Within DFT (PBE), CuSbS<sub>2</sub> (R3m) (same cell size and shape as CuSbSe<sub>2</sub>) is found to have a computed smallest direct gap of 0.812 eV. When unstrained CuSbS2 (Pnma) is measured, the smallest direct gap is 1.6 eV (300 K, optical absorption). TiMo<sub>3</sub>N<sub>4</sub> (P-6m2) was studied in MACE-MPA-0 (machine-learned potential) (remark: without LO-TO splitting), where its highest zone-center phonon frequency equals 591 cm⁻¹. Within HSE06@PBE, LiPb2ReO6 (Fm-3m) is found to have a computed smallest direct gap of 3.075 eV. Within DFT (PBEsol), CaZnSeTe (R3m) (at 6 GPa) is found to have a lattice constant a of 3.974 Å, a lattice constant c of 19.56 Å, a density of 5.809 g/cm³, a mean distance to the nearest neighbour of 2.732 Å, a shortest distance from Zn to its first shell of neighbours of 2.689 Å and a longest distance from Zn to its first shell of neighbours of 2.732 Å. TiPt<sub>2</sub>PdSi<sub>4</sub> (Pm) (-1.5% biaxial strain parallel to (001)) was studied in AM05, where its density of states within about 0.2 eV of the Fermi level equals 0.571 states/eV per atom. Within LAK, C54 TiSi<sub>2</sub> (at 7.5 GPa) is found to have a density of states within about 0.2 eV of the Fermi level of 0.319 states/eV per atom. Within PBE+D4, SrAg4AsSb (R3m) (-0.8% uniaxial strain along [0001]) is found to have a volume of 22 Å³ per atom. Within PBE+U, Ba<sub>2</sub>MnTl<sub>2</sub>O<sub>6</sub> (I4/mmm) is found to have a largest spin moment on one atom of 4.140 μB. GeZnSSe (P-6m2) was studied in PET-MAD-S 1.6 (machine-learned potential) (remark: doubtful: it includes the strain energy of another functional's geometry), where its formation energy equals -0.4 eV per atom. Within PBE+D3(BJ), Cd6S5Se (P-4m2) is found to have a hole mass (harmonic mean over directions) of 0.282 m_e, a shear modulus (Hill average) of 15.30 GPa, a Young's modulus (Hill average) of 42.16 GPa, an elastic constant C11 of 83.98 GPa and an elastic constant C12 of 37.01 GPa. Cs<sub>2</sub>Zn<sub>3</sub>N<sub>2</sub>O (P6/mmm) was studied in SevenNet-l3i5 (machine-learned potential), where its volume equals 29 Å³ per atom. ferroelectric LiTaO<sub>3</sub> was studied in WC, where its computed smallest direct gap equals 3.593 eV. When LiTaO3 (R3c) is measured, the smallest direct gap is 4.9 eV (298 K). Ag<sub>4</sub>STe (R-3m) was studied in DFT-LDA, where its computed band gap equals 0.0 eV. AuCdSn2 (P-6m2) was studied in SevenNet-l3i5 (machine-learned potential) (remark: without LO-TO splitting), where its highest zone-center phonon frequency equals 117 cm⁻¹. Within PET-OMat-S (machine-learned potential), NiSnSb2 (R3m) is found to have a volume of 29 Å³ per atom. ZnCdW<sub>2</sub>O<sub>8</sub> (P2) (uniaxial strain ε = +1.6% along [100]) was studied in SevenNet-l3i5 (machine-learned potential), where its volume equals 13 Å³ per atom.